With LAK, we obtain for ScTaO4 (Cmc21) a calculated smallest direct gap of 4.119 eV. Calculations on a 2D form of Mo$_2$WS$_4$TeSe (biaxial strain ε$_∥$ = +3%) with PBE0@PBE yield a calculated smallest direct gap of 2.516 eV. Calculations on BaFCl (P4/nmm) with r2SCAN yield a calculated smallest direct gap of 5.955 eV. Calculations on InSc$_4$YN$_6$ (C2/m) with GW (G0W0@PBE) yield a calculated smallest direct gap of 2.417 eV.